Crystal	Symmetry	System	Functional	Calculated Eg [eV]
(010)-oriented Fe₂CoNi₃ surface	Cmmm, orthorhombic	10.4 Å film	WC	0.00
(001)-oriented EuGa surface	C2/m, monoclinic	5.2 Å film	HISS	0.00
CsTlCdTiO₄	I4̄, tetragonal	-	r2SCAN50+SOC	6.60
MgGeAs2	I-42d	-	DFT-LDA	0.60
(100)-oriented GaB₂P₃ surface	Imm2, orthorhombic	8.4 Å film	HISS	1.79
(112̄0)-oriented ScO surface	R3̄m, rhombohedral	4.9 Å film	DFT (PBEsol)	0.00
(001)-oriented RhAg₈ surface	I4/mmm, tetragonal	6.1 Å film	N12	0.00
BaFeSi3	-	(100) film, about 8 Å thick (on the ordered crystal's own axes), with Ni for the outermost Fe	HSE06 hybrid DFT	0.00
(010)-oriented AgBi₂O₃F surface	P2₁/m, monoclinic	3.5 Å film	HSE06 hybrid DFT	3.81
In6PSb5	C2/m	(100) surface, 12.9 Å film	HSE06 hybrid DFT	0.00
FePt4Pd	-	(101) film, about 11 Å thick	r2SCAN meta-GGA	0.00
(100)-oriented SrInP surface	Pnma, orthorhombic	14.8 Å film	HSE06 hybrid DFT	0.00
(112̄0)-oriented RuNi₂Cu₂ surface	R3̄m, rhombohedral	8.9 Å film	HSE06 hybrid DFT	0.00
Pd₆Sn₂Si	P6̄2m, hexagonal	-	HSE06 hybrid DFT	0.00
(112̄0)-oriented KNaPH surface	P3m1, trigonal	9.9 Å film	HSE06 hybrid DFT	1.44
(001)-oriented PtCu₂ surface	I4₁/amd, tetragonal	22.3 Å film	HSE06 hybrid DFT	0.00